Compound	Symmetry	Case	Method	ΔHf [eV per atom]
FeP4O11 (iron(II) ultraphosphate)	No. 2	-	r²SCAN+U	-2.27
intermetallic IrIn5	No. 51	-	r²SCAN+rVV10	-0.17
TiCrC2 (titanium chromium carbide)	No. 166	-	PBEsol	-0.43
MoSeS (molybdenum sulfoselenide)	No. 164	-	r²SCAN+rVV10	-0.86
fcc quicksilver	No. 225	-	r2SCAN	0.02
Ba8H2OSb4	No. 139	-	r2SCAN	-1.42
Cd2MnTe3 (cadmium manganese telluride)	No. 156	-	r2SCAN	-0.57
Zr5Pb3O (zirconium lead oxide)	No. 193	-	r2SCAN	-0.90
NiHf2N2	P-3m1	-	r2SCAN	-1.03
YMoN3 (yttrium molybdenum nitride)	No. 33	-	r2SCAN	-1.07
In2V2O7 (indium vanadium oxide)	No. 8	-	HSE06	-2.15
V5GaC2	Amm2	no spin	r2SCAN	-0.48
Ir2Ge3 (iridium germanide)	No. 167	-	r2SCAN	-0.24
GdNi2P2 (gadolinium nickel phosphide)	No. 139	-	r2SCAN	-1.07
intermetallic Ca2AuZn3	No. 8	-	r2SCAN	-0.48
Sr4Sn3O10 (strontium tin oxide)	No. 64	-	r²SCANh	-2.40